Computed values

Calculations on stannite InMn2CuSe4 with LDA yield a hole effective mass m_h* harmonically averaged over directions of 0.749 m0 and a maximum site-projected spin moment of 4.547 μ_B.
With revTPSS, we obtain for LaGeO2Br (I4mm) a hole effective mass m_h* harmonically averaged over directions of 1.117 m0.
Calculations on As2SeSBr2 (Pm) with r²SCAN+D3(BJ) yield a hole effective mass m_h* harmonically averaged over directions of 1.128 m0.
With r²SCAN+D3(BJ), we obtain for C2H9N4O4P (Cc) (remark: doubtful: the cell isn't fully relaxed) a hole effective mass m_h* harmonically averaged over directions of 5.212 m0.
With r²SCAN+D3(BJ), we obtain for V2Se3SH2 (R3m) a hole effective mass m_h* harmonically averaged over directions of 1.960 m0 and an energy per atom referenced to the Pm atomic arrangement of -1.580 meV per atom.
Calculations on brookite TiO2 (-0.75% isotropic strain within the (001) plane) with GFN1-xTB (tight binding) yield a hole effective mass m_h* harmonically averaged over directions of 3.097 m0, a strain energy E_s of 0.937 meV per atom and a ⟨σ_∥⟩ (tension positive) of -2.100 GPa. In experiments on unstrained TiO2 (anatase, I41/amd), the hole mass is 0.8 m_e (298 K).
With HSE06, we obtain for rhombohedral FeBiO3 (applied [1-100]–[11-20] shear of +3.6%) (remark: doubtful) a hole effective mass m_h* harmonically averaged over directions of 1.771 m0.
Calculations on CaSrCsO6I (R3) with LDA yield a hole effective mass m_h* harmonically averaged over directions of 3.388 m0.
With MVS, we obtain for SrO2 (I4/mmm) (at p = 6 GPa) (remark: doubtful) a hole effective mass m_h* harmonically averaged over directions of 2.265 m0.
With HSE06, we obtain for SiGeO4 (I-4) (+1.8% shear strain between [100] and [001]) (remark: doubtful: two programs disagree under PBEsol) a hole effective mass m_h* harmonically averaged over directions of 4.926 m0.
Calculations on V2TiSrO8 (P-3) (with the lattice vectors of SrGeV2O8) with GGA-PBEsol yield a hole effective mass m_h* harmonically averaged over directions of 3.779 m0.
Calculations on CO2 (R-3m) with rVV10 yield a hole effective mass m_h* harmonically averaged over directions of 2.762 m0, a G_H of 5.87 GPa, an aggregate Young's modulus Y (VRH) of 14.99 GPa, an elastic stiffness constant C11 of 20.35 GPa and an elastic stiffness constant C12 of 10.16 GPa. When CO2 (solid, Pa-3) is measured, the Young's modulus is 13.12 GPa (80 K).
With WC, we obtain for YMg2SbO6 (R3) (remark: doubtful) a hole effective mass m_h* harmonically averaged over directions of 3.436 m0.
With SCAN, we obtain for InNa3Cl6 (R3) (remark: doubtful) a hole effective mass m_h* harmonically averaged over directions of 4.343 m0.
Calculations on C6H4N2O (P21/c) (at p = 0.5 GPa) with r²SCAN+D4 (remark: doubtful) yield a hole effective mass m_h* harmonically averaged over directions of 3.923 m0.
Calculations on C6H14N8NiO2 (P21/c) (at p = 2 GPa) with rVV10 (remark: doubtful) yield a hole effective mass m_h* harmonically averaged over directions of 4.455 m0.
With BEEF-vdW, we obtain for PtNi3Ti3P4 (Cm) a hole effective mass m_h* harmonically averaged over directions of 1.227 m0.
Calculations on InScAl2N4 (P3m1) with mBJ yield a hole effective mass m_h* harmonically averaged over directions of 0.761 m0.
Calculations on KScSe2 (P3m1) with MGGAC (remark: doubtful) yield a hole effective mass m_h* harmonically averaged over directions of 0.529 m0.
With GGA-PBEsol, we obtain for Si3TeO8 (C2) (with the lattice vectors of TeSe3O8) (remark: doubtful) a hole effective mass m_h* harmonically averaged over directions of 1.729 m0.
With GGA-PBEsol, we obtain for ordered Sr2Si0.5Ge0.5O4 (Cmmm) (remark: doubtful) a hole effective mass m_h* harmonically averaged over directions of 1.324 m0.
Calculations on B6As5Sb (Pm) with LDA yield a hole effective mass m_h* harmonically averaged over directions of 0.244 m0.
With PBEsol+D3, we obtain for Al6Se5S (P3m1) (+1.5% biaxial strain in the (0001) plane) a hole effective mass m_h* harmonically averaged over directions of 0.543 m0.
With GGA-PBEsol, we obtain for a freestanding sheet of Sn2HfS6 a hole effective mass m_h* harmonically averaged over directions of 0.358 m0.